WC predicts that Tl3SbS4 in I-43m (remark: doubtful) has an average electron effective mass of 0.41 m0.
HSE06@PBE predicts that the (0 1 0) face of MgSeTe2Zn2 in No. 44 (film thickness 6.4 Å) has a valence band maximum below the vacuum level of 5.68 eV.
GGA-PBE gives the (0 0 1) face of GeSiTi in No. 13 (film thickness 6.0 Å) a DOS near EF (about ±0.2 eV) of 0.694 states/eV per atom.
PET-MAD-S 1.6 (machine-learned potential) predicts that MgCdS2 in P3m1 has a mean atomic volume of 24.0 Å³/atom.
PBE+D3 predicts that the (0001) surface of Ag in R-3m (21.0 Å film) has a vacuum work function of 4.44 eV. Measurements on Ag (phase not stated) find a work function of 4.26 eV (relatively uncertain value, photoemission).
SCAN gives a neutral Ti-on-Zr antisite (site 2 of 2) in HfZr2Ti2N5 in Cm (30-atom cell, from the pure elements) (remark: doubtful: it includes the strain energy of another functional's geometry) a ΔEf of 0.19 eV.
DFT-LDA gives a neutral Se interstitial in ZrSeTe in P3m1 (27-atom cell) a DOS near EF (about ±0.4 eV) of 0.365 states/eV per atom.
PBE+D3(BJ) gives MoSSe in No. 187 a lattice parameter a of 3.210 angstrom and a lattice parameter c of 12.39 angstrom.
GGA-PBEsol predicts that sapphire (aluminium oxide) has a calculated width of the largest electronic gap close to EF of 5.773 eV and a calculated occupied-unoccupied gap of 5.773 eV. Experimentally, Al2O3 (R-3c) has a band gap of 8.8 eV (α, 300 K).
revTPSS gives Al2InN3 in No. 164 a calculated lowest direct bandgap of 2.676 eV.
GGA-PBEsol predicts that a substitutional Al impurity at the Sn site (Al_Sn) in a sheet of NbS4Sn (Al doping level: 25%) has a vacuum work function of 5.68 eV.
rVV10 predicts that a sheet of SnSb2Se2Te2 in R3m (2 layers) has a cleavage energy Ecl of 0.55 J/m².
GLLB-SC gives the (1 0 0) face of ordered Si0.5Ge0.5 in No. 53 (hydrogen-terminated film, 4.0 Å thick) a calculated lowest direct bandgap of 3.025 eV.
r²SCAN predicts that a neutral Hf monovacancy (V_Hf) (site 1 of 2) in ordered Hf0.6Zr0.4N in No. 166 (supercell size: 30 atoms, reference: pure elements) (remark: doubtful: it includes the strain energy of another functional's geometry) has a ΔEf of 2.26 eV.
MS2 predicts that tantalum monoarsenide (TaAs) in No. 109 (remark: doubtful: it includes the strain energy of another functional's geometry) has a formation energy from the elements of -0.60 eV atom⁻¹.
EAM (force field) gives the (0001) face of hcp cobalt metal in No. 194 (film thickness 10.1 Å) a surface energy of 2.31 J/m². In the lab, Co (β (HCP), P63/mmc) shows a mean surface energy of 2.1 J/m².
HSE06@PBE gives the (11-20) surface of MgCdSSe in P3m1 (4.2 Å film) a calculated lowest direct bandgap of 3.603 eV.
GGA-PBE predicts that the (010) surface of Y2GaSn2As in Amm2 (4.4 Å film) has a ⟨dNN⟩ of 2.878 angstrom, a z_max − z_min of the slab's atomic positions of 2.777 angstrom and a shortest interatomic distance d_min of 2.845 angstrom.
r²SCAN gives a two-dimensional (2D) nanosheet of S6Sn2Zr a formation energy from the elements of -0.88 eV atom⁻¹.
HSE06@PBE gives the (1 0 0) face of zirconium(IV) silicate (ZrSiO4) in No. 119 (film thickness 9.3 Å) a calculated energy gap of 4.42 eV. When bulk ZrSiO4 (phase not stated) is measured, the band gap is 6.5 eV (approximate).
GGA-PBE predicts that Ge3Sn3Si2 in Cm has an incompressibility of 51 GPa.
HSE06+D4 predicts that the (11-20) face of Hg2S2SeZn in No. 156 (film thickness 6.2 Å) has a calculated energy gap of 1.98 eV.
AM05 predicts that a neutral Nb-on-Cu antisite defect (Nb_Cu) in AlCuNb2 in No. 47 (32-atom simulation cell) has a DOS near EF (about ±0.4 eV) of 0.646 states/eV per atom.
GGA-PBE predicts that a thin film exposing the (10-10) face of chromium(II) telluride (CrTe) (thickness: approx. 10 Å) has a vacuum work function of 4.48 eV.